Simulation summary

Formula & experiment & Functional & Calculated direct band gap [eV] & Bandgap calculated with spin–orbit coupling (SOC) [eV] & Mass per unit volume [g/cm³] & Signed distance to the hull of all other phases (positive above) [meV per atom] \\
\hline
pyrochlore Lu$_2$Ti$_2$O$_7$ & density = 7290 kg/m³ & HSE06 & 4.47 & 4.43 & 7.42 & 21 \\